InGaZnO4 in the amorphous phase, In atom (bonded to 6 O; 3.26 Å from the defect) at interstitial H (charge -1; as a hydroxyl; nearest metals Ga at 2.3 Å, In at 2.8 Å, In at 2.9 Å, In at 3.2 Å and In at 3.3 Å)
functional: HSE06 on r2SCAN geometries
remark: such values missed their lab check, which had only other elements; a learned potential made the glass; it may ionize in a larger cell; metals trap two of the electrons, and in HSE06 such forms are almost never as stable as charge +1
quadrupole coupling constant C_Q of ¹¹⁵In: -155 MHz